First-principles data

r2SCAN meta-GGA run on MnAu6Al [I4/mmm, no. 139] finished: incompressibility = 143 GPa
r2SCAN meta-GGA run on Na3Ba4Mg [P4/mmm, no. 123] finished: mean net atomic charge of Na from Bader analysis = -0.31 e, mean net atomic charge of Ba from Bader analysis = 0.60 e, mean net atomic charge of Mg from Bader analysis = -1.47 e
r2SCAN meta-GGA run on Ta4Nb5Rh [P4/mmm, no. 123] finished: average QTAIM atomic volume of Ta = 18.4 Å3, average QTAIM atomic volume of Nb = 16.5 Å3, average QTAIM atomic volume of Rh = 19.6 Å3
r2SCAN meta-GGA run on CaGd2S2F4 [I4/mmm, no. 139] finished: principal EFG component Vzz at the F site = -2.25 ×10²¹ V/m², η of the EFG at F = 0.26
r2SCAN meta-GGA run on ordered CuTe0.25Se0.5S0.25 [I-4, no. 82] finished: average QTAIM atomic volume of Cu = 14.2 Å3, average QTAIM atomic volume of Te = 31.5 Å3, average QTAIM atomic volume of Se = 26.1 Å3, average QTAIM atomic volume of S = 22.8 Å3
r2SCAN shifted to the HSE06 gap run on HgTiMoO6 [P3, no. 143] finished: index of refraction at 589 nm for light polarized perpendicular to the c-axis = 2.58, real part of the refractive index for E ∥ c at 589 nm = 2.35
r2SCAN meta-GGA run on Sc2Pd2In [P4/mbm, no. 127] finished: shear modulus μ = 41.0 GPa, modulus of elasticity = 109 GPa, Poisson ratio = 0.33, density = 7.31 g/cc, incompressibility K = 108 GPa, AU = 0.06
r2SCAN meta-GGA run on ordered ScSe0.25S0.75 [Pm-3m, no. 221] finished: σ_abs/V for a small spherical nanoparticle in water at λ = 400–700 nm = 53 μm²/μm³, σ_abs/V for a small spherical nanoparticle in water at λ = 700–1350 nm = 4.4 μm²/μm³
r2SCAN+U run on CsFeO4 [Pnma, no. 62] finished: Fe atomic magnetic moment μ(Fe) = 0.78 μ_B
r2SCAN+rVV10 run on ordered Y3PtTe1.5S0.5 [C2/m, no. 12] finished: computed band gap with SOC = 0.00 eV
r2SCAN+rVV10 run on (BBrCl2)(BBr3) [Pm] finished: electron effective mass m* = 2.70 m_0
r2SCAN+rVV10 run on SrSeBr [Cmce, no. 64] finished: mean net atomic charge of Sr from Bader analysis = 1.55 e, mean net atomic charge of Se from Bader analysis = -0.75 e, mean net atomic charge of Br from Bader analysis = -0.80 e